First-principles data

With r2SCAN+rVV10, we obtain for monoclinic HfO2, space group P21/c, with Ba on 6.25% and Nb on 12.5% of cation sites (cell and ions relaxed to zero stress, single Hf26Nb4Ba2O64 SQS cell) an effective coordination number of O of 3.2 and a mean bond length of O of 2.114 Å.
Calculations on ZrO2 in the antipolar Pbca structure, dual-substituted on the cation sublattice with 3.12% Si and 3.12% Ce (cell and ions relaxed to zero stress, single Zr30SiCeO64 SQS cell) with r2SCAN+rVV10 yield an effective coordination number of O of 3.3 and a mean bond length of O of 2.126 Å.